Task: estimate the PET-MAD-S 1.6 (machine-learned potential) result for ordered W0.5Mo0.5O3 [#74].
Answer: V/N 14.1 Å³ per atom

Q: What does WC give for ordered Mg0.5Zn0.5SnO2 [#65]?
A: The V/N is 13.7 Å³ per atom.

Q: What does MACE-MPA-0 (machine-learned potential) give for ordered CdAl0.5In1.5O4 [#166]?
A: The V/N is 13.5 Å³ per atom.

Q: What does PBE+D3(BJ) give for Sb4Se3SI4 [#6]?
A: The V/N is 30.2 Å³ per atom.